HSE06 (partly with r2SCAN force constants) + T-matrix and Boltzmann transport gives Y<sub>Zn</sub> in rhombohedral ZnInGaO<sub>4</sub> in R3m (ordered cell, q = +1, no phonon-electron scattering, n<sub>def</sub> = 1e20 cm⁻³, isotropic average) (remark: the same calculation in r2SCAN missed its lab check on dopants that give free carriers; the defect's scattering is probably a little low; the real, disordered material conducts heat much less well) a κ<sub>lat</sub>(200 K) of 34.3 W/m·K, a κ<sub>lat</sub>(400 K) of 15.5 W/m·K and a κ<sub>lat</sub>(600 K) of 10.1 W/m·K.

PBEsol (partly with r2SCAN force constants) + T-matrix and Boltzmann transport predicts that H on O's site in β-Ga2O3 in C2/m (threefold (two tetrahedral Ga neighbors) O site, charge +1, no free-carrier scattering, 1e20 defects/cm³, averaged over directions) (remark: the same calculation in r2SCAN missed its lab check on dopants that give free carriers; the defect's scattering is probably a little low) has a κ<sub>lat</sub>(200 K) of 24.5 W/m·K, a κ<sub>lat</sub>(400 K) of 11.3 W/m·K and a κ<sub>lat</sub>(600 K) of 7.48 W/m·K.